Simulation summary

(110) La5AgIn4 surface [P4/mmm], thickness t = 10.4 Å / HSE06 / calculated energy band gap 0.00 eV
Mn4Al3 [I4/mmm], (001) surface, 10.4 Å film / PBEsol / calculated energy band gap 0.00 eV